DFT results

orthorhombic rhodium(III) phosphate (RhPO₄) (Imma) by r2SCAN -> elastic constant C44 41.6 GPa, elastic constant C55 73.0 GPa, elastic constant C66 56.4 GPa
orthorhombic tricobalt carbide (Co₃C) (Pnma) by r2SCAN -> elastic constant C44 12.3 GPa, elastic constant C55 122 GPa, elastic constant C66 129 GPa